{"compound": "monoclinic NiPt2Te4", "space_group": "C2/m, no. 12", "method": "DFT-r2SCAN", "unscreened Drude plasma energy [eV]": 3.78, "minimum unscreened ħω_p over polarizations [eV]": 3.49, "lowest volume plasmon energy Ep [eV]": 19.05, "−ε1/ε2 at 633 nm": 0.58, "αs (opaque sample) [%]": 34, "luminous transmittance of a 10 nm thick film [%]": 30}
{"compound": "triclinic ZnNi9O10", "space_group": "P-1, no. 2", "method": "r2SCAN+U", "shear modulus [GPa]": 104, "Young's modulus E [GPa]": 267, "Poisson ratio": 0.29, "density ρ [g/cm³]": 6.80, "bulk modulus of elasticity [GPa]": 211, "AU": 0.11}
{"compound": "tetragonal Mg6IrZn", "space_group": "I4/mmm, no. 139", "system": "193Ir nuclear gamma resonance (NGR) spectrum", "method": "DFT-r2SCAN", "isomer shift at Ir nuclei with respect to a metallic Ir absorber [mm/s]": 0.35}
{"compound": "orthorhombic SrPd3Sn", "space_group": "Imma, no. 74", "method": "DFT-r2SCAN", "plasma frequency [eV]": 3.69, "r.m.s. Fermi speed [×10⁵ m/s]": 5.22, "figure of merit ρ0λ [×10⁻¹⁶ Ω m²]": 20.4, "minimum unscreened plasma frequency [eV]": 3.55, "ħω_p (max) [eV]": 3.83, "figure of merit ρλ along the optimal transport axis [×10⁻¹⁶ Ω m²]": 17.6}
{"compound": "tetragonal Y2Hf2Sn2N", "space_group": "I4/mmm, no. 139", "method": "DFT-r2SCAN", "interband imaginary permittivity ε″ at 0.5 eV": 47, "interband imaginary permittivity ε″ at 0.75 eV": 37, "interband imaginary permittivity ε″ at 1 eV": 20, "interband imaginary permittivity ε″ at 1.25 eV": 16, "interband imaginary permittivity ε″ at 1.5 eV": 16, "interband imaginary permittivity ε″ at 2 eV": 16}
{"compound": "tetragonal La2MgAg3Sn4", "space_group": "P-4m2, no. 115", "method": "DFT-r2SCAN", "5d-projected electron count per La site in the occupied bands": 2.1, "DOS-weighted average of E − EF over occupied La 5d states [eV]": -2.17, "4f-projected electron count per La site in the occupied bands": 0.2, "DOS-weighted average of E − EF over occupied La 4f states [eV]": -1.36, "4d-projected electron count per Ag site in the occupied bands": 9.8, "DOS-weighted average of E − EF over occupied Ag 4d states [eV]": -5.38}
{"compound": "tetragonal LaAu4Al8Si", "space_group": "I4/mmm, no. 139", "method": "DFT-r2SCAN", "formation energy [eV per atom]": -0.59}
{"compound": "tetragonal Sr2Ag7Sn", "space_group": "P-4m2, no. 115", "method": "DFT-r2SCAN", "closest Ag–Ag contact distance [angstrom]": 2.69, "shortest Ag–Sn distance [angstrom]": 2.82, "shortest Sr–Ag distance [angstrom]": 3.38}
{"compound": "orthorhombic CuTa2Se5", "space_group": "Cmcm, no. 63", "method": "r2SCAN+rVV10", "electronic DOS at the Fermi energy [per eV per atom]": 0.47}
{"compound": "tetragonal Zr5SnSi2", "space_group": "I4/mcm, no. 140", "method": "DFT-r2SCAN", "electronic DOS at the Fermi energy [per eV per atom]": 0.80}
{"compound": "CrNi6Rh", "space_group": "P-6m2", "method": "DFT-r2SCAN", "Re εr at 633 nm wavelength": -12, "dielectric loss factor ε″ at 633 nm wavelength": 27}
{"compound": "monoclinic La2PdCu", "space_group": "P21/m, no. 11", "method": "DFT-r2SCAN", "shortest Pd–Cu distance [angstrom]": 2.86, "shortest La–Cu distance [angstrom]": 3.05}
{"compound": "ErPt", "space_group": "Pnma", "method": "DFT-r2SCAN", "interband imaginary permittivity ε″ at 0.5 eV": 39, "interband imaginary permittivity ε″ at 0.75 eV": 34, "interband imaginary permittivity ε″ at 1 eV": 37, "interband imaginary permittivity ε″ at 1.25 eV": 31, "interband imaginary permittivity ε″ at 1.5 eV": 20, "interband imaginary permittivity ε″ at 2 eV": 13}
{"compound": "trigonal Ca3YbN2I2", "space_group": "P3m1, no. 156", "method": "DFT-r2SCAN", "electron effective mass in the ab plane [m_0]": 0.59, "conduction-band effective mass along c [m_0]": 2.3}
{"compound": "L12 YPt3", "space_group": "Pm-3m, no. 221", "method": "DFT-r2SCAN", "shear modulus [GPa]": 75.7, "Young's modulus E [GPa]": 200, "Poisson ratio": 0.32, "density ρ [g/cm³]": 16.3, "bulk modulus of elasticity [GPa]": 186, "AU": 0.27}
{"compound": "tetragonal Y3Ni2B2N3", "space_group": "I4/mmm, no. 139", "method": "DFT-r2SCAN", "electronic DOS at the Fermi energy [per eV per atom]": 0.26}